Simulation summary

Hf3ZrO8 in P1, Nb on Zr's site / r2SCAN with HSE06 band edges / E(+1/0) - E_VBM 3.93 eV / E_CBM - E(+1/0) 1.85 eV / E(0/−1) - E_VBM 4.39 eV / E_CBM - E(0/−1) 1.39 eV
PdBaTeO6 in P312, point defect La_{Ba} / r2SCAN with HSE06 band edges (remark: further charges may be stable) / E(+1/0) - E_VBM 2.27 eV / E_CBM - E(+1/0) 1.05 eV
Ti2O9P2 in P-1, point defect Al_{Ti}, site 2i at 0.14 0.38 0.31 / DD-RSH-CAM (remark: further charges may be stable) / E(+1/0) - E_VBM 2.34 eV / E_CBM - E(+1/0) 5.15 eV
InMg2SbN4 in Pmn21, point defect Fe_{Mg} / r2SCAN with HSE06 band edges (remark: further charges may be stable) / E(+2/+1) - E_VBM 0.13 eV
monoclinic Li3BN2, point defect B_{i} / HSE06 (remark: further charges may be stable) / E(+3/+1) - E_VBM 2.21 eV / E_CBM - E(+3/+1) 2.50 eV / E(+1/−1) - E_VBM 2.97 eV / E_CBM - E(+1/−1) 1.73 eV / E(−1/−2) - E_VBM 3.90 eV / E_CBM - E(−1/−2) 0.80 eV
BaGe4O9 in P321, point defect Sb_{Ge}, site 6g at 0.15 0.66 0.59 / DD-RSH-CAM (remark: The perfect crystal gains by a distortion that a defect or a carrier set off in another calculation, so it is probably unstable at 0 K, and these numbers are for the undistorted form) / E(+1/−1) - E_VBM 5.42 eV / E_CBM - E(+1/−1) 2.09 eV
GaLiK2F6 in Fm-3m, point defect Ga_{i} / r2SCAN with HSE06 band edges (remark: further charges may be stable) / E(+1/−1) - E_VBM 6.91 eV / E_CBM - E(+1/−1) 2.12 eV
NZP-type SrZr4P6O24, point defect V_{O}, site 18f at 0.0 0.18 0.09 / r2SCAN with HSE06 band edges / E(−1/−2) - E_VBM 6.31 eV / E_CBM - E(−1/−2) 0.11 eV